We ran RPBE//r2SCAN+rVV10 on the etch step (*Si)2(*SiH)Si(NH2) + HF(g) → (*Si)2(*SiH)SiF + NH3(g) (HF replacing NH2) on slab of Si(100)-(2×1) with one NH2 and one H bonded to every dimer, NH2 lining one side of the row and H the other (1.18 nm² surface cell) (remark: r2SCAN+rVV10 missed its lab check on barriers) and found that its activation energy from the adsorbed state is 0.54 eV, its ΔETS vs. isolated reactants is 0.05 eV and its reverse barrier from the adsorbed products is 0.98 eV.